compound, case, method, remark, activation barrier relative to the adsorbed state [eV], transition-state energy relative to the separated reactants [eV], reverse barrier from the adsorbed products [eV], effective energy barrier including the desorption step (largest climb from any state to any later state) [eV]
chlorine-passivated germanium (001) surface with 2×1 periodicity, "reaction Si2H6(g) + Cl* → SiH3* + SiH3Cl(g) (exchange with a surface group; the two bonds swap partners) at a surface Sn atom next to Ge, cell cross-section 2.56 nm² parallel to the surface", RPBE//r2SCAN+rVV10, not checked against measurements, 2.11, 2.71, 2.31, 2.71
hydroxylated hexagonal La2O3(0001) with a surface OH concentration of 10.0 × 10¹⁴ cm⁻², "reaction O-Ti(NMe2)3* + H2O → O-Ti(NMe2)2(OH)* + HNMe2 (co-reactant's ligand exchange; following O-H* + Ti(NMe2)4 → O-Ti(NMe2)3* + HNMe2; the grafted Ti is bonded to one O and one OH of the surface), cell cross-section 1.20 nm² parallel to the surface", ωB97M-V//r2SCAN+rVV10, r2SCAN+rVV10 missed its lab check on barriers; the barrier may be largely the molecule's release from another site, 0.26, -0.42, 0.39, 0.26